DFT results

With r²SCAN, we obtain for volume diffusion of zirconium in copper (remark: this method missed its lab check) a Zr_Cu–V_Cu pair migration barrier of 0.70 eV.